Within r²SCAN+rVV10 with HSE06 band edges, a Se monovacancy (V_Se) in MoSe₄Te₂W₂ (P6̄m2) (Wyckoff site 2h, x = 1/3, y = 2/3, z = 0.25) is found to have a zero-phonon line for hole capture in charge state -1 of 0.86 eV, a reorganization energy for hole capture by the q = -1 defect of 0.09 eV, an average vibrational quantum for hole capture by a center of charge -1 of 17 meV, a lower bound to the Huang-Rhys S factor for hole capture at a centre in charge state -1 of 5.4, a classical hole capture barrier from the configuration coordinate diagram (initial charge -1) of 1.58 eV and a free-to-bound emission peak (radiative hole capture, initial q = -1) of 0.77 eV.